1. gas-phase ion-pair formation e⁻ + AlCl2(NHMe) → AlCl(NHMe)⁺ + Cl⁻ + e⁻: PBE0-D3(BJ)//ωB97X-D3(BJ) (remark: not checked against measurements) Eth (thermochemical, 0 K) 8.72 eV
2. the gas-phase dissociative electron attachment e⁻ + SiH(NMe2)3 → SiH(NMe2)2 + NMe2⁻: PBE0-D3(BJ)//ωB97X-D3(BJ) (remark: not checked against measurements) Eth (thermochemical, 0 K) 3.50 eV
3. Mn⁺ production in the gas phase through e⁻ + MnF → Mn⁺ + F + 2e⁻: B2GP-PLYP-D3(BJ)//ωB97X-D3(BJ) (remark: not checked against measurements) Eth (thermochemical, 0 K) 11.86 eV
4. dissociative electron capture by gaseous Ru(CO)2(PH3) to form the Ru(CO)2⁻ anion and neutral PH3: B2GP-PLYP-D3(BJ)//ωB97X-D3(BJ) (remark: not checked against measurements) Eth (thermochemical, 0 K) 0.20 eV
5. electron-induced cleavage of a free TaCl2(OH) molecule into neutral TaCl2, the OH⁺ fragment ion and 2 outgoing electrons: B2GP-PLYP-D3(BJ)//ωB97X-D3(BJ) (remark: not checked against measurements; a ground state's spin is unsure) Eth (thermochemical, 0 K) 18.40 eV
6. reaction LaO(OH)(g) + e⁻ → LaO(g) + OH⁻(g): r²SCAN-D4//ωB97X-D3(BJ) (remark: not checked against measurements) Eth (thermochemical, 0 K) 3.10 eV
7. gas-phase ion-pair formation e⁻ + MoOCl(OtBu) → MoOCl⁻ + OtBu⁺ (rearranged) + e⁻: PBE0-D3(BJ)//ωB97X-D3(BJ) (remark: not checked against measurements; a ground state's spin is unsure) Eth (thermochemical, 0 K) 8.76 eV
8. gas-phase dissociative ionization e⁻ + Si(nPr) → Si⁺ + nPr + 2 e⁻: r²SCAN-D4//ωB97X-D3(BJ) (remark: not checked against measurements) Eth (thermochemical, 0 K) 10.95 eV
9. gas-phase electron-impact dissociative ionization e + CH2ClI → CH2I⁺ + Cl + 2e: ωB97M-V//ωB97X-D3(BJ) Eth (thermochemical, 0 K) 11.74 eV
10. gas-phase DEA channel GeCl2(PH3) + e⁻ → GeCl(PH3)⁻ (as loosely bound fragments) + Cl: B2GP-PLYP-D3(BJ)//ωB97X-D3(BJ) (remark: not checked against measurements; a ground state's spin is unsure) Eth (thermochemical, 0 K) 3.07 eV
11. gas-phase dissociative electron attachment e⁻ + ScCl3(NCMe) → ScCl3⁻ + MeCN, NCMe: acetonitrile: B2GP-PLYP-D3(BJ)//ωB97X-D3(BJ) (remark: not checked against measurements) Eth (thermochemical, 0 K) -0.32 eV
12. gas-phase dissociative ionization e⁻ + ReO2(NMe2) → ReO(NMe2) + O⁺ + 2 e⁻: B2GP-PLYP-D3(BJ)//ωB97X-D3(BJ) (remark: not checked against measurements) Eth (thermochemical, 0 K) 21.17 eV
13. the gas-phase ion-pair formation e⁻ + Ru(allyl)Cl(CO)2 → Ru(allyl)Cl(CO)⁻ + CO⁺ + e⁻: r²SCAN-D4//ωB97X-D3(BJ) (remark: not checked against measurements) Eth (thermochemical, 0 K) 13.57 eV
14. gas-phase ion-pair formation e⁻ + MoMeCl4 → MoMeCl3⁺ + Cl⁻ + e⁻: r²SCAN-D4//ωB97X-D3(BJ) (remark: not checked against measurements) Eth (thermochemical, 0 K) 6.98 eV
15. the gas-phase dissociative ionization e⁻ + CuCl(OH2) → Cu(OH2) + Cl⁺ + 2 e⁻: r²SCAN-D4//ωB97X-D3(BJ) (remark: not checked against measurements) Eth (thermochemical, 0 K) 17.81 eV
16. gas-phase dissociative ionization e⁻ + ZrCl2(OiPr) → ZrCl2⁺ + OiPr + 2 e⁻: B2GP-PLYP-D3(BJ)//ωB97X-D3(BJ) (remark: not checked against measurements) Eth (thermochemical, 0 K) 12.71 eV